First-principles data

clausthalite (lead selenide), Au in an interstitial position
functional: HSE06
nearest-neighbour distance d_NN of Au (neighbour: Se), charge +1: 2.42 Å